| compound | case | functional | remark | result |
|---|---|---|---|---|
| H-covered Si(001)-2×1, strained by −3.0% in its plane | reaction Ge (second layer) + Si (top layer) → Ge (top layer) + Si (second layer) (direct exchange between the top two layers; the two bonded atoms swap places directly, with no adatom or vacancy to help), 2.22 nm² cell | transition-state theory on rev-vdW-DF2//r²SCAN+rVV10 | not checked against measurements | base-10 logarithm of the barrier-crossing rate constant in s⁻¹ at 400 °C -8.0; base-10 logarithm of the barrier-crossing rate constant in s⁻¹ at 600 °C -2.9; base-10 logarithm of the barrier-crossing rate constant in s⁻¹ at 800 °C 0.3; base-10 logarithm of the barrier-crossing rate constant in s⁻¹ at 1000 °C 2.5 |
| bare silicon (001) wafer surface, 2×1 reconstructed | reaction SiCl4(g) → SiCl3* + Cl* (dissociative adsorption; the two halves go to the two atoms of one dimer) at whichever two nearby dimer atoms give the lowest path (bare Si and bare Si), lateral cell area of 2.36 nm² | transition-state theory on rev-vdW-DF2//r²SCAN+rVV10 | r2SCAN+rVV10 missed its lab check on barriers | log10 of the rate coefficient in s⁻¹ for crossing the barrier out of the adsorbed state at 800 °C 10.6; log10 of the rate coefficient in s⁻¹ for crossing the barrier out of the adsorbed state at 1000 °C 10.8 |
| α-cristobalite SiO₂(101) surface with a single-silanol density of 4.9 nm⁻² | reaction O-HfCl3* + H2O + H2O → O-HfCl2(OH)* + HCl + H2O (co-reactant's ligand exchange; following O-H* + HfCl4 → O-HfCl3* + HCl; the grafted Hf is bonded to one O and one OH of the surface), lateral cell area of 1.63 nm² | transition-state theory on HSE06-D3(BJ)//r²SCAN+rVV10 | r2SCAN+rVV10 missed its lab check on barriers; a lower path may exist; the products lie above the transition state; the saddle may be that of another motion | log10 of the rate coefficient in s⁻¹ for crossing the barrier out of the adsorbed state at 100 °C -3.8; log10 of the rate coefficient in s⁻¹ for crossing the barrier out of the adsorbed state at 200 °C -0.3; log10 of the rate coefficient in s⁻¹ for crossing the barrier out of the adsorbed state at 300 °C 2.0; log10 of the rate coefficient in s⁻¹ for crossing the barrier out of the adsorbed state at 400 °C 3.7 |